Computed values

crystal & symmetry & method & shear modulus G [GPa] & modulus of elasticity [GPa] & Poisson coefficient & mass density [g/cm^3] & modulus of hydrostatic compression [GPa] & A^U \\
\hline
LaRhPdSbAs & P4/nmm & DFT-r2SCAN & 42.1 & 113 & 0.34 & 8.74 & 121 & 0.09 \\